DFT results

Within r2SCAN with spin–orbit coupling, rhombohedral calcium bismuth tantalum oxide Ca2BiTaO6 (R-3) is found to have a valence spin splitting of 0.00 meV, a valence spin splitting coefficient α of 0.00 eV Å, a conduction spin splitting of 0.00 meV and a conduction spin splitting coefficient α of 0.00 eV Å.